DFT results

Formula, Symmetry, Method, Remark, Result
Cr2C, Pnnm, DFT (r2SCAN), "With all its spins parallel, the crystal lies 76 meV per spin above this order in r2SCAN, which is far less than in the model. So its spins don't follow the model, and none of these values can be relied on", mean spins with what they induce (Cr) 2.06 μB
monoclinic sodium thulium bromide (NaTmBr4), "P2/m, monoclinic", r2SCAN+rVV10 shifted to the HSE06 gap, -, refractive index at long wavelengths 1.82; electronic permittivity 3.30; refractive index at 589 nm 1.85; birefringence at long wavelengths 0.052; birefringence at 589 nm 0.058; Abbe number 31